When a free-standing wire, 0.99 nm across and running along [0001], of ruthenium (space group P6<sub>3</sub>/mmc) (periodic cell of 24 atoms, current parallel to the wire at 300 K, weighted by atomic-sphere projections) is calculated with r2SCAN (remark: magnetic here, unlike the bulk, perhaps spuriously; functionals differ widely on its moments), the share of the ballistic conductance (on the undercoordinated atoms) is 80.0 %.

When gaseous SbOBr2⁺ (singlet, rearranged, cation of: dibromooxoantimony) is calculated with ωB97X-D3(BJ), the harmonic wavenumber (mode 1 of 6 in ascending order) is 67 cm-1, the harmonic wavenumber (mode 2 of 6 in ascending order) is 169 cm-1, the harmonic wavenumber (mode 3 of 6 in ascending order) is 185 cm-1, the harmonic wavenumber (mode 4 of 6 in ascending order) is 318 cm-1, the harmonic wavenumber (mode 5 of 6 in ascending order) is 588 cm-1 and the harmonic wavenumber (mode 6 of 6 in ascending order) is 665 cm-1.

When a C atom (in C10H26HfN3; bonded to 3 H and C; one of 5 alike) of the adsorbed product of the step O-Hf(NEt2)3* → O-Hf(NHEt)(NEt2)2* + CH2=CH2 (earlier: Hf(NEt2)4 binds at O-H and loses NEt2 as HNEt2) on α-cristobalite SiO<sub>2</sub>(101) slab with single (Q3) silanols at a coverage of 4.9 nm⁻² (0.61 nm⁻² coverage) is calculated with HSE06 ΔSCF on r2SCAN+rVV10 geometries (remark: not checked against measurements; the product may have lower forms), the core-level C 1s binding-energy shift (relative to C bonded to 3 H and C in gaseous Hf(NEt2)4) is -0.07 eV.

We ran PBEsol on r2SCAN geometries on magnesium interstitial in amorphous TiSi (inserted into the largest voids, then relaxed, average over sites) (remark: the same calculation in r2SCAN missed its lab check; a learned potential made the glass; single hops understate the barrier to diffusion) and found that its barrier of the easiest single hop is 1.22 eV and its solution energy at the easiest hop's saddle (against bulk Mg) is 2.37 eV.

When tetrakis(dimethylamido)hafnium adsorbed on a full inhibitor layer of bis(dimethylamino)dimethylsilane (bound by SiMe2(NMe2)2 + H* → SiC4H12N* + C2H7N; 2.3 per nm²) on hydroxylated monoclinic ZrO2(-111), with 4.5 bridging OH per nm² (1.33 nm² cell, gas at 10 Pa) is calculated with transition-state theory on HSE06-D3(BJ)//r2SCAN+rVV10 (remark: not checked against measurements; the reference layer relaxed to a lower form; with estimated vibrations), the log10 of the equilibrium fractional coverage by the intact molecule, ignoring reactions (250 °C) is -9.9.

We ran r2SCAN+rVV10 on a vacuum-separated HfO<sub>2</sub> (110) slab containing 8 cation layers and constructed from the monoclinic structure (space group P21/c) (H<sub>2</sub>O adsorbed on both faces, 4 per 38 Å² on each) (remark: not checked against measurements) and found that its surface stress along the cell's 5.25 Å edge (positive if tensile) is 0.28 N/m, its surface stress perpendicular to the cell's 5.25 Å edge (positive if tensile) is 0.13 N/m and its magnitude of the shear surface stress along the cell's 5.25 Å edge is 0.50 N/m.

When the decomposition of chemisorbed or physisorbed AlH(CH<sub>3</sub>)Cl to surface-bound Al(CH<sub>3</sub>)Cl and H on Al/Ir-terminated IrAl(110) is calculated with harmonic transition-state theory on optB88-vdW//rev-vdW-DF2 (remark: the same calculation in rev-vdW-DF2 missed its lab check on barriers; no saddle was found on the path), the log10 of the backward rate constant in s⁻¹ (300 °C, per site at unit coverages) is 11.4 and the log10 of the reaction probability per collision from the gas (300 °C) is 0.0.

When a single gas-phase pair of neutral H and Hg atoms (lowest potential curve found, separated-atom asymptote set to zero) is calculated with scalar-relativistic ωB97M-V (remark: not checked against measurements), the interaction energy (0.07 Å apart) is 8613.5 eV, the interaction energy (0.1 Å apart) is 4899.7 eV, the interaction energy (0.125 Å apart) is 3343.9 eV, the interaction energy (0.15 Å apart) is 2383.7 eV, the interaction energy (0.2 Å apart) is 1324.2 eV and the interaction energy (0.25 Å apart) is 813.5 eV.